DFT results

Formula; System; Method; Remark; Relative energy (polar Pca2_1 film = 0) [meV per formula unit]
Pca2₁ HfO2 with 6.25% Y on cation sites, compensated by vacancies on 1.56% of O sites; in-plane lattice fixed to the polar phase's (111) plane at -1% biaxial strain, most stable orientation of this phase, one Hf30Y2O63 special quasirandom structure; r²SCAN+rVV10; not checked against measurements; -0.1